First-principles data

[GGA-PBEsol] EuGe2-type CaSi2 [P-3m1], Vac_Si^0, supercell size: 27 atoms: mean radial displacement of the defect's first coordination shell (positive outward) = -0.478 Å, largest displacement magnitude among host-lattice atoms = 0.488 Å